Computed values

Compound & Space group & Theory & Calculated TASK lowest direct band gap minus fundamental band gap [eV] \\
\hline
Cl4 Li2 Zn1 & No. 121 & TASK & 0.00 \\